Within r2SCAN, the (001) orthorhombic BaMg2Au surface (Cmcm) (d_slab = 8.4 Å) is found to have a near-Fermi-level density of states (DOS, window half-width ≈ 0.2 eV) of 0.560 states/eV per atom.

Within HISS, a neutral S-on-C antisite in Na2CS3 (C2/c) (36-atom cell) is found to have a calculated widest band gap in the vicinity of the Fermi level of 2.857 eV and a calculated E_LUMO − E_HOMO of 2.857 eV.

Within HSE06, tetragonal BaAu2InBi (I-4m2) (remark: doubtful: it includes the strain energy of another functional's geometry) is found to have a formation enthalpy of -0.55 eV per atom.

Within TM, the (110) cubic HfRuSb surface (F-43m) (d_slab = 17.7 Å) (remark: doubtful: it includes the strain energy of another functional's geometry) is found to have a surface formation energy of 1.77 J m-2.